Simulation summary

- Sn₃Au₂PdCa₃ in P6̄2m: r2SCAN unscreened free-carrier plasma energy ħω_p 3.99 eV, unscreened plasma energy (minimum over polarisation directions) 3.91 eV, lowest plasmon excitation energy 12.39 eV, localised surface plasmon Q factor (−ε_1/ε_2) for 633 nm light 0.37, total solar absorptance of an opaque surface 42 %, visible light transmittance of a 10 nm film 26 %
- In₂Ca₃As₄ in C2/c: HSE06 calculated direct gap E_g^dir 1.31 eV, calculated SOC-corrected band gap 1.28 eV
- PtCa₂O₄ in Pbam: r2SCAN K/G 2.09, longitudinal elastic wave velocity (v_l) 5.81 km/s, transverse acoustic velocity 3.14 km/s, average elastic wave velocity v_m 3.51 km/s, θ_D 449 K, minimum lattice contribution to the thermal conductivity 1.2 W m⁻¹ K⁻¹
- Sc4NiCu2Ga in R-3m: r2SCAN CIELAB lightness L* 70, CIE a* 0.00, b* coordinate in CIELAB colour space 0.00, chroma C* 0.00